DFT results

Au₂GeMoO₆ (P2₁/m, #11) by r2SCAN -> density 7.00 g/cm³, energy above competing phases 107 meV/atom, cohesive energy 4.63 eV/atom